Simulation summary

1. Ta$_2$C (tantalum carbide) (R-3m), with the lattice vectors of Hf$_2$C: TPSS mean density of states in a window of roughly ±0.2 eV centred on E$_F$ 0.652 states/eV per atom, Fermi velocity averaged over the Fermi surface 2.819 10⁵ m/s
2. HfAu (P4/nmm), on the lattice of TaAu: MS2 mean density of states in a window of roughly ±0.2 eV centred on E$_F$ 0.591 states/eV per atom
3. intermetallic MoCuNi$_2$ (I4/mmm), with the lattice vectors of MoPtNi$_2$: HISS mean density of states in a window of roughly ±0.2 eV centred on E$_F$ 0.303 states/eV per atom, near-E$_F$ spin polarization 13.03 %, maximum atom-resolved spin moment 0.542 μB
4. intermetallic Mo$_2$VRh (P4/mmm): OFR2 mean density of states in a window of roughly ±0.2 eV centred on E$_F$ 1.055 states/eV per atom, Fermi velocity averaged over the Fermi surface 3.001 10⁵ m/s
5. LuWO$_4$ (lutetium tungsten oxide) (Cmmm): PBEsol+U mean density of states in a window of roughly ±0.2 eV centred on E$_F$ 0.469 states/eV per atom
6. intermetallic Ba$_2$AuCu (Fm-3m): r2SCAN mean density of states in a window of roughly ±0.2 eV centred on E$_F$ 0.882 states/eV per atom, polarization-averaged intraband plasma energy 5.145 eV, product of resistivity and electron mean free path, averaged over directions 11.62 10⁻¹⁶ Ω m²
7. intermetallic Ti$_4$MoAl (P4/mmm), with the lattice vectors of V$_4$MoAl: HSE06 mean density of states in a window of roughly ±0.2 eV centred on E$_F$ 0.797 states/eV per atom
8. SrRhSb (strontium rhodium antimonide) (P6$_3$/mmc): PBEsol+SOC mean density of states in a window of roughly ±0.2 eV centred on E$_F$ 0.869 states/eV per atom
9. Hf$_2$NSe (P6$_3$/mmc): SCAN mean density of states in a window of roughly ±0.2 eV centred on E$_F$ 0.402 states/eV per atom
10. Al2HfZn3 (P4/mmm): LDA mean density of states in a window of roughly ±0.2 eV centred on E$_F$ 0.379 states/eV per atom
11. ordered LaP$_{0.25}$As$_{0.25}$Sb$_{0.5}$ (P2/m), [001] axis strained uniaxially by +0.5%: r2SCAN+D3(BJ)-ATM+SOC mean density of states in a window of roughly ±0.2 eV centred on E$_F$ 0.083 states/eV per atom
12. HfV$_3$N$_4$ (hafnium vanadium nitride) (I4/mmm): BEEF-vdW mean density of states in a window of roughly ±0.2 eV centred on E$_F$ 0.907 states/eV per atom